DFT results

According to PBEsol, hcp Li [P63/mmc] (remark: doubtful) has a Poisson's ratio νH in the Hill approximation of 0.353, a transverse elastic wave velocity in the polycrystal of 2.794 km s⁻¹ and a Debye temperature ΘD from the average sound velocity of 344.4 K. Measurements on it find a Debye temperature of 355 K (hcp, calorimetric, low-temperature limit). Measurements on Li (phase not stated) find a Poisson's ratio of 0.359 (83 K). Measurements on Li (β (bcc, A2), Im-3m) find a transverse speed of sound of 2820 m/s, or 2.82 km/s.
According to LDA, galena (PbS) [Fm-3m] has a Poisson's ratio νH in the Hill approximation of 0.277, a longitudinal wave velocity of the polycrystalline aggregate of 3.728 km s⁻¹, a transverse elastic wave velocity in the polycrystal of 2.071 km s⁻¹ and a Debye temperature ΘD from the average sound velocity of 234.6 K. Experiment gives PbS (Fm-3m) a Poisson's ratio of 0.28 (galena, isotropic mean value for mineral), a longitudinal speed of sound of 3450 m/s (300 K, ultrasonic pulse-echo), a transverse speed of sound of 1910 m/s, or 1.91 km/s (NaCl type) and a Debye temperature of 228 K.